With PBE, we obtain for a neutral silicon-on-vanadium antisite defect in cubic V₃Si (Si-rich case, periodic cell with 32 atoms) a defect formation energy of -0.7 eV.
With PBE, we obtain for ScAlO₃ (R3c, No. 161) a reciprocal of the direction-averaged inverse hole effective mass of 1.114 m_0 and a mixing energy relative to Sc₂O₃ and Al₂O₃ in the R-3c structure of 33.09 meV atom⁻¹.
With PBE+D3(BJ), we obtain for a nanosheet of ZnGa₂S₄ (R-3m, No. 166) (layer count 2) an average nearest-neighbor distance ⟨d_NN⟩ of 2.284 angstrom, a thickness t measured between outermost atomic centres of 21.13 angstrom and an average interlayer spacing of 12.11 angstrom.
With PBE, we obtain for a sheet of ZrSn2Se6 an ionization potential of 5.8 eV.
Calculations on an In(111) slab (Im-3m, No. 229) (film 8.6 angstroms in thickness) with PBE yield a work function of 3.9 eV. In the lab, In (tetragonal, I4/mmm) shows a work function of 4.12 eV.
With PBE, we obtain for a ZrSiC₂(010) slab (Pmc2₁, No. 26) (film 6.2 angstroms in thickness) a surface energy σ of 1.8 J m-2.
With optB88-vdW, we obtain for 1T-HfS₂ (P-3m1, No. 164) a computed widest band gap in the vicinity of the Fermi level of 0.809 eV and a computed gap between the highest occupied and lowest unoccupied levels of 0.809 eV. Experimentally, it has a band gap of 1.96 eV (n-type).
With MS2, we obtain for TaNb₇C₂N₂ (Pm, No. 6) a DOS within ~0.4 eV of E_F of 0.405 states/eV per atom.
With PBE, we obtain for Sc₅InN₆ (C2/m, No. 12) (remark: without LO-TO splitting) a maximum zone-center phonon frequency (no LO-TO splitting) of 605 cm-1.
Calculations on Zr₃SiO₈ (P-43m, No. 215) with PBEsol yield a computed E_gap of 3.9 eV.
Calculations on CsSc₃Au₂Te₆ (C2/m, No. 12) with LDA yield an atomic volume of 29 Å³/atom.
Calculations on zinc-blende HgSe (F-43m) with PBEsol yield a highest Gamma-point phonon wavenumber of the calculated cell of 167.1 cm-1.